Calculated properties

Calculations on Tl2SrCl4 (No. 139) with r2SCAN yield a mass density of 5.18 g/cc, an energy above the convex hull of competing phases of 36 meV/atom and a cohesive energy Ec of 3.46 eV/atom.

With r2SCAN, we obtain for TaRuSi (No. 62) a mass density of 11.76 g/cc, an energy above the convex hull of competing phases of -73 meV/atom, a cohesive energy Ec of 7.02 eV/atom and a total DOS at the Fermi energy of 0.63 per eV per atom.

Calculations on BAsH4 (Amm2) with r²SCAN+rVV10 yield a mass density of 2.31 g/cc, an energy above the convex hull of competing phases of 14 meV/atom and a cohesive energy Ec of 3.15 eV/atom.

With r²SCAN+U, we obtain for Li3MnO3F (No. 47) a mass density of 3.73 g/cc.

With r2SCAN, we obtain for ThAl2 (P63/mmc) a mass density of 7.35 g/cc, an energy above the convex hull of competing phases of 44 meV/atom, a cohesive energy Ec of 4.83 eV/atom and a total DOS at the Fermi energy of 0.56 per eV per atom. Experimentally, ThAl2 (AlB2 type, P6/mmm) has a density of 6.84 g/cm³ (powder, experimental density).

Calculations on La6CdPb (Fm-3m) with r2SCAN yield a mass density of 7.29 g/cc, a cohesive energy Ec of 3.77 eV/atom and a total DOS at the Fermi energy of 1.083 per eV per atom.

Calculations on Li3Au (No. 194) with r2SCAN yield a mass density of 5.77 g/cc, an energy above the convex hull of competing phases of 23 meV/atom, a cohesive energy Ec of 2.41 eV/atom and a total DOS at the Fermi energy of 0.32 per eV per atom.

Calculations on As8O4 (No. 121) with r2SCAN yield a mass density of 4.23 g/cc, an energy above the convex hull of competing phases of 214 meV/atom and a cohesive energy Ec of 3.32 eV/atom.

With r2SCAN, we obtain for SrPd2Ag3 (No. 65) a mass density of 8.52 g/cc, an energy above the convex hull of competing phases of -5 meV/atom and a total DOS at the Fermi energy of 0.27 per eV per atom.

With r2SCAN, we obtain for LaCdInGa2 (No. 119) a mass density of 7.32 g/cc, an energy above the convex hull of competing phases of 19 meV/atom, a cohesive energy Ec of 3.13 eV/atom and a total DOS at the Fermi energy of 0.46 per eV per atom.

Calculations on Th3Bi2Te (No. 123) with r²SCAN+rVV10 yield a mass density of 11.59 g/cc, a cohesive energy Ec of 5.37 eV/atom and a total DOS at the Fermi energy of 0.45 per eV per atom.

Calculations on lithium cesium tungstate (No. 216) with r2SCAN yield a mass density of 4.28 g/cc, an energy above the convex hull of competing phases of 6 meV/atom and a cohesive energy Ec of 5.50 eV/atom.